Relaxed structures from a DFT study of Ge on Al's site at the threading screw (c-type) dislocation in AlN (P63mc)

They can include metastable forms and reference structures, such as a clean host or a free molecule. Learned potentials proposed many of the starting structures, and made any amorphous part.

The defect in the dipole's cell (Al335GeN336, charge -1), relaxed in r2SCAN:
672
Lattice="17.0646 -18.8737 2.4891 20.2065 18.8737 -2.4891 0 0 9.9566" pbc="T T T"
N 26.652 11.691 -1.415
N 17.392 11.666 -1.319
N 15.848 14.335 -1.317
N 20.471 11.691 -1.196
N 23.562 11.702 -1.231
N 18.918 14.4 -1.083
Al 14.236 9.887 -1.01
N 22.017 14.405 -1.039
Al 26.676 9.888 -0.874
Al 15.803 7.218 -0.817
Al 25.106 7.21 -0.752
Al 17.36 9.876 -0.757
Al 15.808 12.541 -0.815
N 20.447 17.106 -0.785
Al 23.563 9.896 -0.688
Al 25.127 12.583 -0.67
Al 17.345 4.5 -0.555
Al 18.903 7.184 -0.644
Al 22.005 7.195 -0.623
Al 20.459 9.886 -0.648
Al 18.91 12.579 -0.61
Al 22.016 12.586 -0.566
Al 20.45 4.491 -0.471
Al 23.554 4.505 -0.532
Al 17.337 15.264 -0.491
Al 20.459 15.275 -0.378
Al 18.895 1.805 -0.236
Al 22.001 1.798 -0.233
N 4.913 4.512 -0.101
N 31.102 1.797 0.037
Al 1.796 0.885 0.097
Al 4.897 0.887 0.097
Al 35.941 0.875 0.143
N 7.978 4.623 0.104
Al 14.107 -0.923 0.2
Al 26.413 -0.914 0.181
N 9.331 2.083 0.179
N 32.818 4.498 0.204
Al 7.94 0.933 0.256
Al 32.735 0.894 0.265
N 9.599 7.216 0.412
Al 15.766 -3.583 0.494
Al 25.082 -3.58 0.516
Al 6.453 3.602 0.488
N 11.07 -4.502 0.604
Al 29.424 -1.396 0.592
N 11.156 4.508 0.595
N 11.162 9.901 0.561
N 29.742 -4.507 0.714
Al 11.059 1.507 0.679
N 29.697 4.533 0.658
Al 12.666 -3.528 0.828
Al 7.981 6.359 0.816
N 12.709 7.204 0.77
Al 26.617 -6.325 0.917
Al 31.282 3.532 0.882
Al 9.445 3.779 0.89
N 28.189 7.215 0.874
N 14.272 9.879 0.892
Al 28.061 -3.676 1.038
N 12.867 1.964 1.042
N 26.638 9.891 1.026
N 7.986 -4.48 1.06
N 14.277 4.552 1.102
N 26.578 4.572 1.102
N 15.819 7.199 1.084
N 25.066 7.224 1.144
N 17.381 9.869 1.141
N 15.863 12.531 1.082
Al 11.137 -6.285 1.182
N 31.261 -1.886 1.185
N 9.568 -1.732 1.228
N 28.068 1.941 1.24
Al 11.117 6.31 1.176
N 23.542 9.91 1.212
N 25.102 12.603 1.232
Al 9.579 -8.988 1.318
Al 29.738 -6.296 1.29
N 17.341 4.467 1.344
Al 29.782 6.3 1.272
N 18.903 7.171 1.255
N 21.984 7.198 1.278
Al 12.677 8.999 1.33
N 20.457 9.892 1.253
N 18.932 12.592 1.29
N 22.012 12.605 1.334
N 4.911 -4.47 1.353
N 20.434 4.471 1.43
N 23.511 4.515 1.369
N 17.415 15.29 1.406
Al 9.572 -3.613 1.515
N 6.435 -1.77 1.534
N 25.017 1.879 1.545
Al 28.228 8.995 1.465
Al 14.256 11.663 1.491
N 20.482 15.302 1.52
Al 8.025 -6.296 1.554
Al 31.314 -3.66 1.635
N 34.367 -1.758 1.647
N 15.76 1.746 1.581
Al 12.701 3.684 1.565
Al 28.163 3.748 1.583
Al 14.236 6.342 1.582
Al 26.644 6.351 1.635
Al 15.799 8.992 1.631
N 3.353 -1.766 1.677
N 18.867 1.764 1.665
N 21.969 1.769 1.664
Al 25.104 9.005 1.72
Al 26.662 11.66 1.669
Al 17.337 6.288 1.817
Al 18.909 8.971 1.807
Al 22.006 8.993 1.838
Al 17.38 11.647 1.762
Al 23.565 11.69 1.849
Al 15.879 14.288 1.774
Al 6.477 -3.604 1.922
N 26.115 -0.734 1.886
Al 15.769 3.603 1.917
Al 20.447 6.285 1.911
Al 23.543 6.315 1.857
Al 20.467 11.679 1.881
N 23.385 -0.951 1.994
N 17.276 -0.934 1.988
N 20.365 -0.932 1.969
N 1.797 0.924 1.997
N 4.902 0.934 2.002
N 35.944 0.924 2.038
Al 29.376 0.975 1.993
Al 25.081 3.661 1.952
Al 18.932 14.366 1.996
Al 22.023 14.378 2.039
Al 3.366 -3.597 2.084
N 14.08 -0.978 2.121
N 28.877 -0.675 2.125
N 7.945 0.947 2.121
Al 18.882 3.594 2.071
Al 21.993 3.594 2.076
Al 7.887 -0.88 2.229
Al 10.675 -0.71 2.208
Al 14.13 0.946 2.19
Al 26.517 0.92 2.181
N 32.742 0.973 2.184
N 18.864 -14.379 2.337
N 18.862 -3.621 2.257
N 21.976 -3.633 2.271
Al 4.896 -0.907 2.343
Al 32.735 -0.937 2.275
Al 17.31 0.906 2.333
Al 23.547 0.889 2.312
Al 20.469 17.065 2.29
N 15.736 -14.384 2.427
N 20.429 -6.307 2.439
N 15.747 -3.622 2.39
N 25.127 -3.612 2.426
Al 1.797 -0.909 2.384
Al 35.94 -0.917 2.384
Al 20.427 0.9 2.355
N 10.971 1.007 2.441
N 6.472 3.626 2.393
N 17.312 -11.695 2.517
N 20.426 -11.679 2.49
N 18.873 -8.996 2.522
N 17.317 -6.307 2.492
N 23.558 -6.299 2.541
N 23.527 -11.634 2.613
N 15.766 -9.008 2.633
N 21.985 -8.976 2.559
N 14.197 -11.684 2.691
N 25.116 -8.968 2.748
N 14.21 -6.341 2.692
N 12.638 -3.68 2.733
Al 15.728 -1.771 2.728
Al 18.84 -1.789 2.661
Al 21.909 -1.8 2.673
Al 25 -1.757 2.75
Al 3.351 1.783 2.681
N 9.55 3.703 2.749
N 8.026 6.334 2.715
N 26.697 -6.253 2.819
Al 6.434 1.791 2.781
Al 34.39 1.759 2.793
N 31.289 3.697 2.777
Al 17.31 -15.3 2.88
Al 20.419 -15.293 2.861
N 12.647 -8.991 2.886
Al 20.426 -4.489 2.91
Al 14.196 -15.309 3.043
Al 18.875 -12.599 3.037
N 11.082 -11.67 2.99
Al 17.324 -4.486 2.966
Al 23.553 -4.472 2.989
N 28.379 -3.547 2.96
Al 4.906 4.49 2.973
Al 15.769 -12.606 3.135
Al 21.974 -12.579 3.086
Al 17.334 -9.905 3.146
Al 20.432 -9.885 3.112
Al 18.883 -7.19 3.072
Al 21.988 -7.17 3.101
N 11.091 -6.3 3.082
Al 9.489 1.858 3.052
N 11.158 6.283 3.077
Al 23.527 -9.851 3.23
N 9.542 -8.981 3.217
Al 15.792 -7.211 3.194
N 29.817 -6.308 3.195
Al 14.242 -4.541 3.178
Al 7.975 4.531 3.235
N 29.74 6.312 3.174
N 12.714 8.975 3.231
Al 14.23 -9.899 3.325
Al 25.104 -7.152 3.287
Al 26.699 -4.404 3.318
Al 12.725 -1.958 3.321
Al 31.41 1.96 3.347
Al 32.888 4.531 3.251
Al 12.666 -12.596 3.374
N 9.431 -3.719 3.384
N 28.197 9.001 3.365
N 14.287 11.663 3.391
Al 26.639 -9.863 3.487
Al 12.684 -7.204 3.479
N 7.966 -6.323 3.455
N 31.498 -3.688 3.534
N 12.667 3.526 3.462
N 28.075 3.766 3.452
N 14.249 6.272 3.477
N 26.605 6.357 3.535
Al 9.567 7.204 3.482
N 15.819 8.968 3.53
Al 11.128 -9.893 3.622
Al 28.206 -7.17 3.607
Ge 29.226 -1.735 3.557
N 25.085 9.011 3.619
Al 11.13 9.899 3.638
N 26.644 11.679 3.57
Al 11.106 -4.513 3.67
N 29.649 1.397 3.717
Al 11.073 4.503 3.693
Al 29.761 4.513 3.745
N 17.351 6.263 3.716
N 18.921 8.963 3.706
N 22.005 8.987 3.739
N 17.401 11.653 3.658
N 23.56 11.706 3.749
N 15.895 14.329 3.664
Al 9.575 -7.204 3.839
Al 29.841 -4.54 3.81
N 6.439 -3.57 3.831
N 10.966 -1.365 3.805
N 15.783 3.561 3.808
N 20.449 6.269 3.811
N 23.534 6.292 3.759
N 20.477 11.686 3.782
N 25.071 3.604 3.863
Al 12.664 7.194 3.859
Al 28.22 7.209 3.945
N 18.946 14.384 3.896
N 22.029 14.405 3.94
N 3.356 -3.568 3.983
N 18.884 3.569 3.97
N 21.982 3.573 3.977
Al 14.236 9.876 3.974
N 7.909 -0.862 4.076
N 14.121 0.865 4.105
N 26.567 0.864 4.063
Al 26.668 9.883 4.11
Al 7.976 -4.59 4.177
Al 9.291 -2.051 4.209
N 4.89 -0.873 4.242
N 32.903 -0.87 4.188
N 17.303 0.873 4.227
N 23.523 0.872 4.223
Al 27.958 2.038 4.194
Al 14.198 4.488 4.156
Al 26.605 4.606 4.234
Al 15.781 7.184 4.162
Al 25.087 7.23 4.231
Al 17.356 9.861 4.222
Al 15.825 12.53 4.163
N 20.483 17.103 4.193
N 1.811 -0.877 4.283
N 35.995 -0.877 4.279
N 20.422 0.874 4.256
Al 12.457 1.768 4.264
Al 18.892 7.176 4.333
Al 20.456 9.882 4.332
Al 23.556 9.903 4.292
Al 25.127 12.587 4.309
Al 4.914 -4.498 4.432
Al 17.316 4.487 4.42
Al 21.995 7.195 4.358
Al 18.918 12.568 4.371
Al 22.018 12.587 4.415
Al 31.45 -1.981 4.464
Al 20.437 4.489 4.506
Al 23.537 4.507 4.451
Al 17.381 15.252 4.487
N 15.797 -1.828 4.623
N 18.878 -1.818 4.559
N 21.982 -1.824 4.571
N 3.385 1.812 4.582
Al 15.707 1.801 4.6
Al 25.082 1.802 4.649
Al 20.475 15.273 4.602
Al 6.44 -1.804 4.671
N 25.143 -1.816 4.667
Al 34.436 -1.818 4.696
N 6.52 1.813 4.682
Al 18.865 1.801 4.733
Al 21.987 1.798 4.735
N 34.472 1.818 4.685
N 17.311 -15.265 4.779
N 20.426 -15.261 4.762
N 20.438 -4.507 4.81
Al 3.358 -1.805 4.762
N 14.191 -15.262 4.939
N 18.878 -12.58 4.937
N 17.328 -4.513 4.865
N 23.572 -4.501 4.893
N 9.699 1.861 4.909
N 4.939 4.501 4.876
N 15.761 -12.581 5.036
N 21.99 -12.566 4.987
N 17.331 -9.901 5.046
N 20.44 -9.883 5.013
N 18.886 -7.2 4.972
N 22.003 -7.185 5.002
N 23.552 -9.865 5.13
N 15.789 -7.232 5.093
N 14.266 -4.617 5.073
Al 17.341 -0.886 5.061
Al 20.434 -0.889 5.05
Al 23.549 -0.886 5.055
Al 26.731 -0.905 5.145
Al 1.828 0.885 5.076
Al 4.939 0.884 5.086
Al 36.011 0.879 5.116
N 8.057 4.52 5.125
Al 17.306 -17.097 5.185
N 14.213 -9.882 5.224
N 25.13 -7.183 5.184
N 26.724 -4.485 5.19
N 12.911 -2.076 5.154
Al 14.304 -0.926 5.228
Al 8.13 0.927 5.186
N 31.609 2.073 5.159
N 32.909 4.61 5.151
N 12.654 -12.539 5.266
Al 18.89 -3.584 5.334
Al 21.996 -3.585 5.345
N 28.417 -1.717 5.299
Al 32.979 0.903 5.305
Al 18.871 -14.398 5.414
N 26.675 -9.879 5.386
N 12.653 -7.206 5.381
N 9.611 7.198 5.38
Al 15.766 -14.403 5.505
N 11.096 -9.884 5.522
N 28.25 -7.191 5.505
Al 20.439 -6.279 5.518
Al 15.793 -3.598 5.455
Al 25.112 -3.578 5.499
Al 6.479 3.584 5.482
N 11.161 9.881 5.536
Al 17.331 -11.702 5.595
Al 20.427 -11.686 5.567
Al 18.886 -8.989 5.599
Al 21.982 -8.97 5.638
Al 17.343 -6.291 5.566
Al 23.547 -6.269 5.62
N 11.092 -4.503 5.569
Al 29.881 1.443 5.589
N 11.178 4.504 5.586
N 29.755 4.512 5.644
Al 23.517 -11.66 5.699
Al 15.798 -9.008 5.713
N 9.544 -7.196 5.739
N 29.869 -4.511 5.691
Al 11.186 -1.496 5.655
Al 14.235 -11.68 5.765
Al 25.09 -8.969 5.821
Al 14.272 -6.351 5.785
Al 9.579 3.533 5.81
Al 8.019 6.3 5.786
N 12.707 7.19 5.756
N 28.194 7.215 5.846
Al 26.656 -6.268 5.878
Al 12.802 -3.772 5.861
Al 28.246 -3.564 5.906
Al 31.447 3.732 5.937
N 14.267 9.875 5.871
Al 12.684 -8.997 5.964
N 9.378 -1.958 6.021
N 28.063 1.95 6.019
N 14.266 4.484 6.038
N 26.65 9.908 6.009
Al 11.129 -11.679 6.077
Al 11.136 -6.301 6.147
N 7.974 -4.546 6.081
N 26.611 4.564 6.132
N 15.812 7.182 6.057
N 25.077 7.222 6.13
N 17.378 9.863 6.119
N 15.859 12.524 6.056
N 12.68 1.738 6.204
Al 11.115 6.288 6.166
Al 29.784 6.302 6.24
N 18.906 7.171 6.233
N 20.46 9.89 6.232
N 23.547 9.912 6.192
N 25.112 12.614 6.208
Al 9.58 -8.989 6.295
Al 29.76 -6.292 6.289
N 4.913 -4.464 6.331
N 31.469 -1.867 6.347
N 17.342 4.472 6.323
N 23.534 4.483 6.349
N 21.994 7.189 6.258
Al 12.677 8.988 6.31
N 18.929 12.589 6.27
N 22.015 12.607 6.314
N 20.443 4.47 6.408
Al 28.234 9 6.443
N 17.393 15.284 6.386
Al 9.551 -3.677 6.542
N 15.811 1.774 6.504
Al 12.679 3.62 6.494
Al 14.231 6.299 6.536
Al 14.242 11.668 6.462
N 20.478 15.301 6.5
Al 8.019 -6.336 6.558
N 34.475 -1.786 6.599
N 6.486 -1.741 6.568
N 18.889 1.768 6.634
N 21.995 1.766 6.641
N 25.107 1.758 6.552
Al 28.193 3.664 6.554
Al 26.659 6.348 6.627
Al 15.793 8.983 6.605
Al 26.684 11.691 6.647
Al 31.375 -3.703 6.654
N 3.377 -1.763 6.663
Al 25.113 9.011 6.699
Al 17.374 11.644 6.741
Al 17.339 6.29 6.794
Al 23.557 6.298 6.833
Al 18.909 8.971 6.785
Al 22.012 8.99 6.816
Al 23.574 11.696 6.826
Al 15.851 14.278 6.753
Al 6.484 -3.599 6.902
N 20.426 -0.927 6.947
N 23.525 -0.935 6.944
Al 15.777 3.608 6.894
Al 25.109 3.603 6.914
Al 20.452 6.284 6.89
Al 20.468 11.679 6.86
N 17.333 -0.932 6.965
Al 30.004 -0.948 6.951
N 1.83 0.926 6.977
N 4.949 0.935 6.981
N 36.004 0.925 7.021
Al 18.889 3.596 7.045
Al 18.92 14.367 6.974
Al 22.027 14.381 7.017
N 17.342 -17.061 7.084
Al 3.375 -3.594 7.068
N 26.676 -0.976 7.117
N 14.296 -0.94 7.093
N 8.154 0.981 7.107
Al 22.001 3.592 7.058
N 18.881 -3.618 7.235
N 21.995 -3.626 7.244
Al 8.118 -0.941 7.176
Al 11.572 0.721 7.186
N 30.041 0.792 7.24
Al 14.36 0.887 7.203
Al 26.73 0.931 7.159
N 32.969 0.901 7.168
N 18.883 -14.377 7.315
Al 4.938 -0.904 7.327
Al 32.95 -0.933 7.293
Al 17.351 0.909 7.307
Al 20.446 0.905 7.334
Al 23.561 0.899 7.311
Al 20.467 17.067 7.271
N 15.769 -14.37 7.405
N 20.436 -6.305 7.418
N 25.115 -3.656 7.383
N 15.773 -3.623 7.361
N 11.272 -0.996 7.418
Al 1.823 -0.907 7.366
Al 35.992 -0.915 7.368
N 6.494 3.622 7.378
N 17.325 -11.688 7.495
N 20.437 -11.685 7.469
N 18.88 -8.996 7.501
N 21.991 -8.99 7.538
N 17.327 -6.307 7.468
N 23.551 -6.31 7.52
N 23.548 -11.674 7.595
N 15.776 -8.995 7.613
Al 18.884 -1.786 7.64
Al 21.98 -1.788 7.639
N 14.224 -11.648 7.666
N 25.107 -9.001 7.719
N 14.227 -6.326 7.686
N 12.698 -3.696 7.72
Al 15.807 -1.788 7.749
Al 25.061 -1.792 7.689
Al 3.38 1.785 7.657
Al 6.507 1.773 7.717
N 9.607 3.685 7.716
N 8.038 6.34 7.678
Al 20.438 -15.294 7.839
N 26.661 -6.345 7.769
N 28.221 -3.739 7.769
Al 34.451 1.768 7.806
N 31.317 3.617 7.806
Al 17.332 -15.297 7.859
N 12.652 -8.98 7.864
Al 17.341 -4.488 7.941
Al 20.439 -4.483 7.888
Al 14.232 -15.291 8.004
Al 18.884 -12.599 8.016
N 11.096 -11.657 7.979
N 11.095 -6.275 8.048
Al 23.542 -4.482 7.981
Al 12.756 -1.851 8.022
Al 4.918 4.483 7.955
Al 15.782 -12.594 8.111
Al 21.983 -12.592 8.067
Al 17.339 -9.9 8.126
Al 20.434 -9.891 8.091
Al 18.889 -7.189 8.051
Al 21.985 -7.182 8.081
Al 31.318 1.728 8.067
N 11.162 6.303 8.068
N 29.741 6.281 8.139
Al 23.53 -9.883 8.207
N 9.545 -8.964 8.196
Al 15.803 -7.203 8.182
N 29.789 -6.31 8.185
Al 14.273 -4.524 8.205
Al 8.003 4.543 8.164
N 12.716 8.984 8.209
Al 14.242 -9.877 8.307
Al 25.08 -7.2 8.263
Al 26.621 -4.544 8.254
Al 28.032 -1.99 8.285
Al 9.518 1.963 8.303
Al 32.894 4.48 8.27
N 28.202 8.99 8.342
Al 12.707 -12.539 8.364
N 9.584 -3.518 8.439
N 12.819 3.725 8.364
N 14.29 6.328 8.437
N 14.274 11.673 8.36
Al 26.637 -9.885 8.461
Al 12.687 -7.192 8.452
N 8.005 -6.265 8.452
N 31.432 -3.751 8.516
N 28.177 3.568 8.461
N 26.639 6.312 8.519
Al 9.567 7.203 8.466
N 15.827 8.991 8.504
Al 11.13 -9.88 8.603
Al 28.188 -7.196 8.587
N 25.097 9 8.595
Al 11.126 9.888 8.617
Al 11.178 -4.495 8.667
N 29.797 -1.42 8.71
Al 11.144 4.517 8.652
Al 29.798 4.487 8.723
N 17.363 6.275 8.696
N 23.545 6.286 8.731
N 18.923 8.97 8.684
N 22.009 8.987 8.715
Al 9.591 -7.185 8.83
Al 29.734 -4.511 8.775
N 6.468 -3.555 8.792
N 11.278 1.374 8.784
N 15.813 3.575 8.804
N 25.08 3.587 8.808
N 20.457 6.271 8.789
Al 12.681 7.208 8.826
N 18.901 3.571 8.945
Al 28.233 7.197 8.931
N 3.368 -3.567 8.965
N 14.334 0.867 9.05
N 21.994 3.571 8.957
Al 8.057 -4.481 9.135
N 8.129 -0.86 9.09
N 26.667 0.894 9.064
Al 9.804 -1.758 9.243
N 4.941 -0.872 9.22
N 32.907 -0.906 9.167
N 17.355 0.874 9.207
N 20.437 0.875 9.233
N 23.541 0.865 9.208
Al 12.955 2.057 9.187
Al 26.646 4.534 9.175
Al 14.278 4.594 9.154
Al 31.451 -2.022 9.281
N 1.818 -0.879 9.265
N 35.98 -0.884 9.269
Al 4.94 -4.486 9.407
Al 28.156 1.909 9.356
N 24.946 -1.886 9.538
N 18.837 -1.818 9.538
N 21.927 -1.827 9.53
Al 6.545 -1.796 9.587
N 15.712 -1.813 9.649
N 3.35 1.812 9.556
N 6.44 1.829 9.612
Al 15.81 1.808 9.641
Al 25.106 1.826 9.619
N 20.44 -15.26 9.739
Al 3.385 -1.802 9.732
Al 34.419 -1.821 9.704
N 34.348 1.796 9.712
N 17.325 -15.263 9.76
N 17.3 -4.506 9.844
N 20.419 -4.507 9.788
N 14.21 -15.267 9.91
N 18.879 -12.578 9.916
N 23.538 -4.519 9.882
N 12.534 -1.857 9.879
N 15.763 -12.578 10.013
N 21.992 -12.573 9.968
N 17.322 -9.893 10.026
N 20.434 -9.885 9.992
N 18.872 -7.197 9.952
N 21.988 -7.193 9.981
Al 17.297 -0.884 10.05
Al 20.399 -0.892 10.027
N 23.543 -9.877 10.106
N 15.762 -7.205 10.079
N 14.185 -4.518 10.096
N 27.772 -2.117 10.075
Al 23.477 -0.908 10.061
Al 17.336 -17.094 10.169
N 14.206 -9.885 10.206
N 25.099 -7.225 10.164
N 26.624 -4.616 10.161
N 12.655 -12.574 10.264
Al 18.87 -3.583 10.312
Al 21.975 -3.583 10.325
Al 18.88 -14.395 10.393
N 26.668 -9.888 10.364
N 12.638 -7.199 10.35
Al 15.773 -14.399 10.479
Al 20.428 -11.688 10.546
N 11.094 -9.889 10.5
N 28.226 -7.216 10.489
Al 17.329 -6.284 10.549
Al 20.429 -6.28 10.496
Al 17.329 -11.697 10.573
Al 18.88 -8.987 10.578
Al 21.977 -8.975 10.615
Al 23.534 -6.282 10.597
Al 23.52 -11.666 10.67
Al 15.785 -8.995 10.693
N 9.547 -7.19 10.726
Al 14.233 -11.689 10.751
Al 25.078 -8.989 10.803
Al 14.23 -6.298 10.758
Al 12.679 -8.99 10.942
Al 11.125 -11.69 11.049
N 17.294 -17.069 12.07
